First-principles data

ClNbO<sub>4</sub> (P2<sub>1</sub>/m) (window: 900 1000) was studied in r2SCAN+rVV10, where its frequency of the most intense IR-active phonon from 900 to 1000 cm⁻¹ equals 933 cm-1, its band strength A of the most intense infrared absorption within 900–1000 cm⁻¹ equals 431 km/mol per formula unit, its volume-normalized sum of IR mode intensities from 900 to 1000 cm⁻¹ equals 4.97 km/mol per Å³, its strongest IR line intensity at 900–1000 cm⁻¹ normalized to the sum over the entire spectrum equals 4 % and its maximum zone-center phonon frequency without the nonanalytic correction equals 933 cm-1.